Calculated properties

In experiments on bulk In2Ge2O7 (C2/m), the band gap is 4.43 eV. A (110) slab of thortveitite-type indium germanate (space group C2/m) (10.6 Å thick film) was studied in HSE06@PBE, where its theoretical lowest direct bandgap equals 3.385 eV.
A (110) slab of β-yttrium disilicate (space group C2/m) (5.4 Å thick film) was studied in HSE06@PBE, where its theoretical lowest direct bandgap equals 5.376 eV.
Within HSE06, NbFeSb (space group F-43m) is found to have a theoretical lowest direct bandgap of 2.027 eV.
Within PBE0@PBE, a (110) slab of ordered Hf0.5Zr0.5O2 (space group I4_1/a) (5.4 Å thick film) is found to have a theoretical lowest direct bandgap of 5.495 eV.